Formula  Space group  System  Method  Result
monoclinic Sn4Zn4CaBa3  C2/m, No. 12  -  SevenNet-l3i5 (machine-learned potential)  ΘD (elastic) 170.0 K
tetragonal ZnCu2Cl4 (101) surface  I-42m, No. 121  4.7 Å thick film  DFT (PBEsol)  surface formation energy 0.11 J/m²
orthorhombic AgCu3O4  Pmmm, No. 47  -  DFT (PBEsol)  mean atomic volume 11.5 Å³ per atom
orthorhombic CsPSSe2 (110) surface  Immm, No. 71  17.0 Å thick film  HSE06 hybrid DFT  electron affinity (EA) 2.97 eV
trigonal GaIn2As2Sb  P-3m1, No. 164  -  v2-sregTM  density of electronic states g(E) within roughly 0.2 eV on either side of the Fermi level 0.446 states/eV per atom
hexagonal diuranium trinitride (0001) surface  -  5.7 Å thick film  MS1  net spin moment 0.60 μB per atom
hexagonal Ni3Ru5 (11-20) surface  P-6m2, No. 187  4.0 Å thick film  HSE06 hybrid DFT  computed bandgap energy 0.00 eV
trigonal Cd2MgSSe2 (11-20) surface  P3m1, No. 156  7.8 Å thick film  DFT (PBEsol)  mean nearest-neighbour (NN) spacing 2.515 angstrom; separation of the film's two opposite outermost atomic planes 7.139 angstrom; minimum distance between any two atoms 2.406 angstrom